Crystal, Case, Method, Remark, Relative energy of the initial configuration (zero: isolated neutral dangling bond + gaseous H2 + hole at the top of the Si valence band) [eV], Relative energy of the transition state (zero: isolated neutral dangling bond + gaseous H2 + hole at the top of the Si valence band) [eV], "E_final − [E(isolated DB⁰) + E(H2, gas) + E(h⁺ at Si VBM)] [eV]"
"unsaturated Si bond (back bonds to two Si and one O) near SiO2/Si(001), model 3", "0.7 Å into the Si from interface 2, total charge +1, reaction: Si-H + H in a bond of the channel → bare Si + H2", HSE06, one path at one site in one model; the H2 is bound to the site; this method missed its lab check, -0.47, 0.64, -0.09